DFT results

1. near-interface As dangling bond with two As-Ga back bonds in Al2O3/As-terminated GaAs(001), 0.7 Å into the GaAs from interface 1, the upper As-terminated (001) face of GaAs against Al2O3, total charge 0, reaction: among the atoms of As-H + HF, a step that breaks As-H and F-H and forms As-As and H-H: HSE06 hybrid DFT (remark: one path at one site in one model; a more direct path may be much lower; a doubtful saddle; no saddle lies above both ends; not checked against measurements) energy of the transition state with respect to a lone neutral passivated site and a free HF molecule -0.05 eV